CsCl-type RuAl Σ75 (3 -4 0)/(2 -11 10) asymmetric grain boundary (θ = 52.2°) with O solute atoms, lowest-energy configuration found, 4.5 solute atoms/nm² by RPBE (remark: not checked against measurements; the solute changed the boundary's structure; a lower structure may exist) → mean energy of segregation per solute atom from its most stable position in bulk RuAl (negative if exothermic) -2.25 eV